DFT results

DFT (r2SCAN) run on trigonal Ba2H3Br [P-3m1] finished: mass density = 4.53 g/cm^3, energy relative to the most stable decomposition products = -2 meV/atom, crystal binding energy relative to isolated atoms = 3.23 eV/atom
optB86b-vdW run on orthorhombic TlBiO2Cl2 [Pmma] finished: mass density = 8.04 g/cm^3, energy relative to the most stable decomposition products = 89 meV/atom